{"compound": "ScBN2", "space_group": "C2/m", "system": "+1.2% biaxial strain in the (001) plane", "method": "GGA-PBE", "maximum first-shell bond length around nitrogen [Å]": 1.579, "out-of-plane strain ε_⊥ for the (001) orientation [%]": -1.217}
{"compound": "monoclinic SiGe₅N₈", "space_group": "No. 6", "system": "uniaxial strain ε = +1.5% along [001]", "method": "r2SCAN meta-GGA", "maximum first-shell bond length around nitrogen [Å]": 1.878, "⟨ε_⊥⟩ [%]": -0.433}
{"compound": "orthorhombic W₂MoN₃", "space_group": "No. 38", "system": "-1.5% biaxial strain parallel to (010)", "method": "GGA-PBE", "maximum first-shell bond length around nitrogen [Å]": 2.200, "out-of-plane strain ε_⊥ for the (010) orientation [%]": 1.085}
{"compound": "In2AlN2As", "space_group": "Pm", "system": "-0.8% biaxial strain in the (010) plane", "method": "GGA-PBEsol", "maximum first-shell bond length around nitrogen [Å]": 2.385, "out-of-plane strain ε_⊥ for the (010) orientation [%]": 0.596}
{"compound": "TaNb5N6", "space_group": "C2/m", "system": "-2% biaxial strain in the (001) plane", "method": "GGA-PBEsol", "maximum first-shell bond length around nitrogen [Å]": 2.306, "out-of-plane strain ε_⊥ for the (001) orientation [%]": 1.466}
{"compound": "TiMo3N4", "space_group": "P2/m", "system": "-2.4% biaxial strain in the (100) plane", "method": "r2SCAN meta-GGA", "maximum first-shell bond length around nitrogen [Å]": 2.183, "out-of-plane strain ε_⊥ for the (100) orientation [%]": 1.955}
{"compound": "monoclinic Ga₂AlBN₄", "space_group": "No. 6", "system": "-3% biaxial strain parallel to (001)", "method": "GGA-PBEsol", "maximum first-shell bond length around nitrogen [Å]": 1.911, "out-of-plane strain ε_⊥ for the (001) orientation [%]": 1.636}
{"compound": "orthorhombic TaNbCN", "space_group": "No. 25", "method": "GGA-PBE", "maximum first-shell bond length around nitrogen [Å]": 2.270}
{"compound": "monoclinic Y₆ScInN₈", "space_group": "No. 10", "system": "+1% biaxial strain parallel to (001)", "method": "GGA-PBE", "maximum first-shell bond length around nitrogen [Å]": 2.472, "out-of-plane strain ε_⊥ for the (001) orientation [%]": -0.491}
{"compound": "monoclinic In₂GaAlN₄", "space_group": "No. 8", "system": "+2.4% biaxial strain parallel to (001)", "method": "GGA-PBEsol", "maximum first-shell bond length around nitrogen [Å]": 2.200, "out-of-plane strain ε_⊥ for the (001) orientation [%]": -2.130}
{"compound": "orthorhombic YInAlN₃", "space_group": "No. 44", "system": "pressure: 8 GPa", "method": "r2SCAN meta-GGA", "maximum first-shell bond length around nitrogen [Å]": 2.394, "volume strain ε_V [%]": -3.824}
{"compound": "monoclinic AlB₅N₆", "space_group": "No. 8", "system": "-3.6% biaxial strain parallel to (100)", "method": "DFT-LDA", "maximum first-shell bond length around nitrogen [Å]": 1.798, "out-of-plane strain ε_⊥ for the (100) orientation [%]": 1.513}